Calculated properties

With AM05, we obtain for rhombohedral ordered GaAl0.5In0.5O3 [R3] (remark: doubtful: it includes the strain energy of another functional's geometry) a mixing energy relative to GaAlO3 and GaInO3 in the R32 structure of 1.455 meV atom⁻¹.